Calculated properties

KGeP (space group P3m1) by DFT (PBEsol) -> heat of formation -0.3 eV per atom
ZrNbN2 (space group Pmma, no. 51) by WC (remark: doubtful: it includes the strain energy of another functional's geometry) -> heat of formation -1.6 eV per atom
CaZn3SSe3 (space group P3m1, no. 156) by optB88-vdW -> heat of formation -1.0 eV per atom
β-Sn3N4 (space group P63/m, no. 176) by PBEsol+D3(BJ) (remark: doubtful: it includes the strain energy of another functional's geometry) -> heat of formation 0.1 eV per atom
Ta3Ru (space group Fm-3m, no. 225) by r2SCAN+SOC -> heat of formation -0.2 eV per atom
Lu2TaNbSe8 (space group P2, no. 3) by PET-MAD-S 1.6 (machine-learned potential) -> heat of formation -1.2 eV per atom
ScZn4Al (space group F-43m, no. 216) by r2SCAN meta-GGA -> heat of formation -0.1 eV per atom
Ni6In2N (space group Fm-3m, no. 225) by DFT (PBEsol) -> heat of formation -0.2 eV per atom